Crystal, Symmetry, Case, Theory, Remark, Result, experiment
Rh20CrV3, #42, -, GAM, -, average DOS within approximately ±0.4 eV of the Fermi level 1.235 states/eV per atom, -
In6PAs3Sb2, #115, "neutral As_Sb defect, 24-site supercell", DFT-HSE06, -, computed ε(lowest unoccupied) − ε(highest occupied) 0.179 eV, -
Al3Ru4W, #139, "Ga_Al defect (site 1 of 2), 1/12 substitution", DFT-r2SCAN, -, average DOS within approximately ±0.4 eV of the Fermi level 0.339 states/eV per atom, -
BiAu2Mg, #123, "(110) surface plane, 12.1 Å thin film", BEEF-vdW, doubtful, average DOS within approximately ±0.2 eV of the Fermi level 0.323 states/eV per atom, -
Cu4MnSc5, #123, "(101) surface plane, 12.5 Å thin film", DFT-HSE06, -, average DOS within approximately ±0.2 eV of the Fermi level 0.526 states/eV per atom; DOS spin polarization near EF -6.72 %; largest local magnetic moment (spin contribution) 3.838 μ_B, -
InY2N, #63, -, PET-MAD-S 1.6 (machine-learned potential), -, minimum optical phonon frequency ω_min at the Γ point (imaginary modes negative) 68.62 1/cm, -
SrPbCdO2Cl2, Cm, "Br substituting for Cl (next to 2 Cd and 2 Sr), 1 in 8", HISS, -, computed widest gap in the density of states around EF 4.467 eV; computed ε(lowest unoccupied) − ε(highest occupied) 4.467 eV, -
rutile-type nickel fluoride, -, -, DFT-r2SCAN, -, largest local magnetic moment (spin contribution) 1.740 μ_B, "ordered moment = 2 μB (tetragonal, for Ni, 23 K)"
InRh2Mg, #123, "neutral V_Mg defect, 32-site supercell", optB88-vdW, -, average DOS within approximately ±0.4 eV of the Fermi level 0.489 states/eV per atom, -
In2Al3P3As2, Cm, -, r²SCAN+D3(BJ), -, cell volume per atom 23.1 Å³ per atom, -
Fe2WV, #123, "(110) surface plane, 3.9 Å thin film", DFT-r2SCAN, doubtful, average DOS within approximately ±0.2 eV of the Fermi level 1.070 states/eV per atom; DOS spin polarization near EF -39.40 %; largest local magnetic moment (spin contribution) 2.145 μ_B, -
In2SbSe, #12, -, BLYP, -, computed bandgap 0.00 eV, -
FeMnB3, #63, "(001) surface plane, 7.4 Å thin film", DFT-PBEsol, -, electron work function 5.46 eV, -
ZnNiCoTi, #216, "(110) surface plane, 6.1 Å thin film", HISS, -, electron work function 4.54 eV, -
3R-copper indium oxide, -, -, DD-RSH-CAM, -, computed bandgap 2.54 eV, -
Bi5S7, #12, -, r²SCAN+SOC, -, average DOS within approximately ±0.4 eV of the Fermi level 0.265 states/eV per atom, -
strontium oxide, #194, "(10-11) surface plane, 14.9 Å thin film", r²SCAN+SOC, -, valence band maximum below the vacuum level 4.58 eV, -
HfZrMnSi2, C2/m, -, WC, -, average DOS within approximately ±0.4 eV of the Fermi level 0.738 states/eV per atom, -
Rh2PtCdO6, #65, -, PBEsol+DMFT, -, long-time d-shell moment in the paramagnet (maximum over sites) 0.174 μ_B; highest instantaneous on-site magnetic moment of the d electrons 1.212 μ_B, -
barium oxide, -, "(10-10) film, ~8 Å thick, outermost Ba replaced by Ca", DFT-r2SCAN, -, EA 1.75 eV, -
HgBa2CuO4, P4/mmm, -, DFT-PBEsol, -, average DOS within approximately ±0.4 eV of the Fermi level 0.101 states/eV per atom, -
Ge5Si, #5, "neutral Cu_i defect, 48-site supercell", r²SCAN+SOC, -, computed widest gap in the density of states around EF 0.782 eV; computed ε(lowest unoccupied) − ε(highest occupied) 0.000 eV, -
Co5Ag3, Cmmm, -, DFT-PBEsol, -, ρ 10.05 g cm⁻³; average nearest-neighbour interatomic distance 2.576 Å; unit-cell edge length a 7.463 Å; b-axis length 7.536 Å; cell length c 3.634 Å; mean bond length at the Co site for 12-fold coordination 2.618 Å, -
NbSc2LiO6, #146, "Pb_Li defect, 1/4 substitution", DFT-HSE06, -, computed widest gap in the density of states around EF 2.346 eV; computed ε(lowest unoccupied) − ε(highest occupied) 1.472 eV; net spin magnetization integrated over the cell 1 μ_B; largest local magnetic moment (spin contribution) 0.454 μ_B, -